Calculated properties

amorphous indium-zinc oxide (1:5 In:Zn), O atom (neighbours Zn at 1.98 Å (which has 4 O), Zn at 1.99 Å (4 O), Zn at 2.00 Å (4 O), Zn at 2.06 Å (4 O)), undefected host, quenched structure no. 1, broadening width 1 eV, energies corrected to reproduce the experimental peak in ZnO
functional: LAK with a full core hole on r2SCAN geometries
remark: such values missed their lab check; a learned potential made the glass
onset of the O K-edge absorption (where the cross-section reaches 0.25 Mb): 531.96 eV
centroid of the O K-edge absorption (over 528 to 548 eV): 538.32 eV
peak energy of the O K-edge absorption (1st of 3 peaks): 534.6 eV
peak energy of the O K-edge absorption (2nd of 3 peaks): 539.4 eV
peak energy of the O K-edge absorption (3rd of 3 peaks): 546.3 eV

amorphous indium-gallium oxide (2:1 In:Ga), O atom (neighbours Ga at 1.86 Å (which has 5 O), Ga at 1.87 Å (6 O), In at 2.15 Å (6 O)), undefected host, quenched structure no. 4, broadening width 1 eV, energies corrected to reproduce the experimental peak in ZnO
functional: r2SCAN with half a core hole
remark: such values missed their lab check; a learned potential made the glass
onset of the O K-edge absorption (where the cross-section reaches 0.25 Mb): 532.00 eV
centroid of the O K-edge absorption (over 528 to 548 eV): 539.43 eV
peak energy of the O K-edge absorption (1st of 2 peaks): 534.5 eV
peak energy of the O K-edge absorption (2nd of 2 peaks): 541.9 eV

amorphous Ga-Zn oxide (Ga:Zn = 5:1), O atom (neighbours Ga at 1.85 Å (which has 4 O), Ga at 1.92 Å (4 O), Ga at 1.97 Å (4 O); 1.42 Å from the defect) at an O vacancy (charge +2; the missing O was bonded to 3 Ga; nearest metals Ga at 2.0 Å, Ga at 2.2 Å, Ga at 2.2 Å, Ga at 3.1 Å and Ga at 3.6 Å), 1 eV broadening, energy scale calibrated to ZnO's measured peak
functional: r2SCAN with a full core hole
remark: such values missed their lab check; a learned potential made the glass
onset of the O K-edge absorption (where the cross-section reaches 0.25 Mb): 532.91 eV
centroid of the O K-edge absorption (over 528 to 548 eV): 538.80 eV
peak energy of the O K-edge absorption (1st of 3 peaks): 534.4 eV
peak energy of the O K-edge absorption (2nd of 3 peaks): 539.4 eV
peak energy of the O K-edge absorption (3rd of 3 peaks): 541.2 eV

InGaZnO4 in a low-density amorphous state at 5.24 g/cm³, O atom (neighbours Ga at 1.86 Å (which has 4 O), Zn at 1.99 Å (5 O), Zn at 2.06 Å (5 O), In at 2.34 Å (6 O)), undefected host, quenched structure no. 5, broadening width 1 eV, energies corrected to reproduce the experimental peak in ZnO
functional: r2SCAN with half a core hole
remark: such values missed their lab check; a learned potential made the glass
onset of the O K-edge absorption (where the cross-section reaches 0.25 Mb): 532.19 eV
centroid of the O K-edge absorption (over 528 to 548 eV): 538.93 eV
peak energy of the O K-edge absorption (1st of 2 peaks): 534.7 eV
peak energy of the O K-edge absorption (2nd of 2 peaks): 539.2 eV